Cu2TaMg [Pmmm] / HSE06 / density of electronic states g(E) within roughly 0.2 eV on either side of the Fermi level 0.469 states/eV per atom / mean carrier speed at the Fermi energy 6.809 10⁵ m/s / G_VRH 48.03 GPa / Young's modulus (Voigt–Reuss–Hill average) 125.9 GPa / ν (Hill average) 0.310 / polycrystalline P-wave velocity 4.380 km s⁻¹
AsSbOS2 [P4/nmm] / r2SCAN+rVV10 / density of electronic states g(E) within roughly 0.2 eV on either side of the Fermi level 0.042 states/eV per atom
Ni2LaAs2 [I4/mmm], under biaxial strain of +1.5% in the (001) plane / HSE06 / density of electronic states g(E) within roughly 0.2 eV on either side of the Fermi level 0.308 states/eV per atom / strain energy 4.716 meV per atom / average in-plane stress (tensile positive) 3.057 GPa
TaSi4C5 [Cm] / r²SCAN / density of electronic states g(E) within roughly 0.2 eV on either side of the Fermi level 0.200 states/eV per atom
Hf4PbGe [I422] / r²SCAN / density of electronic states g(E) within roughly 0.2 eV on either side of the Fermi level 0.366 states/eV per atom
InAgCu4 [Cmmm] / LDA (VWN) / density of electronic states g(E) within roughly 0.2 eV on either side of the Fermi level 0.313 states/eV per atom
C11b AlCr2 [I4/mmm], under biaxial strain of +1.6% in the (110) plane / HSE06 / density of electronic states g(E) within roughly 0.2 eV on either side of the Fermi level 0.459 states/eV per atom / mean carrier speed at the Fermi energy 4.966 10⁵ m/s / strain energy 8.216 meV per atom / average in-plane stress (tensile positive) 6.480 GPa
In4PN2Sb [P-4m2] / HSE06 / density of electronic states g(E) within roughly 0.2 eV on either side of the Fermi level 0.199 states/eV per atom
NiAs-type niobium monosulfide, under biaxial strain of +3% in the (10-10) plane / LDA / density of electronic states g(E) within roughly 0.2 eV on either side of the Fermi level 0.678 states/eV per atom / mean carrier speed at the Fermi energy 5.081 10⁵ m/s / strain energy 25.89 meV per atom / average in-plane stress (tensile positive) 9.235 GPa
LaAuSn [P63mc], +1% biaxial strain in the (0001) plane / vdW-DF (remark: doubtful: the average over energy may be far from the value at the Fermi level itself, and can even change the other way) / density of electronic states g(E) within roughly 0.2 eV on either side of the Fermi level 0.261 states/eV per atom
Al5Pt [P-3m1], constrained to the NiAl5 lattice / PBEsol / density of electronic states g(E) within roughly 0.2 eV on either side of the Fermi level 0.374 states/eV per atom
Ga2Mn2YC [P4/mmm], [100] axis strained uniaxially by -1% / r²SCAN / density of electronic states g(E) within roughly 0.2 eV on either side of the Fermi level 0.360 states/eV per atom / spin polarization near the Fermi level 36.90 % / highest spin magnetic moment among all atomic sites 2.846 Bohr magnetons / strain energy 0.973 meV per atom / uniaxial stress σ (positive in tension) -2.106 GPa
AlTi4N2S [P-6m2] / rSCAN / density of electronic states g(E) within roughly 0.2 eV on either side of the Fermi level 0.486 states/eV per atom
Lu5C [R-3m] / r²SCAN / density of electronic states g(E) within roughly 0.2 eV on either side of the Fermi level 1.073 states/eV per atom / G_VRH 30.83 GPa / Young's modulus (Voigt–Reuss–Hill average) 78.01 GPa / elastic constant C11 118.3 GPa / elastic constant C12 37.03 GPa / elastic constant C13 16.66 GPa
YSbSe [I4/mmm] / WC / density of electronic states g(E) within roughly 0.2 eV on either side of the Fermi level 0.074 states/eV per atom
rock-salt zirconium carbide, under uniaxial strain of +2% in the [111] direction, other dimensions fixed / LDA / density of electronic states g(E) within roughly 0.2 eV on either side of the Fermi level 0.158 states/eV per atom / mean carrier speed at the Fermi energy 5.298 10⁵ m/s